According to r²SCAN, B at the Σ5 (001) twist GB in bcc W (most stable site, one solute atom per 1.00 nm²) has a minimum B-W distance from the solute of 2.23 angstrom, a net Bader charge of the B solute of -1.20 e and a site volume of the B solute from Voronoi tessellation of 11.0 Å3.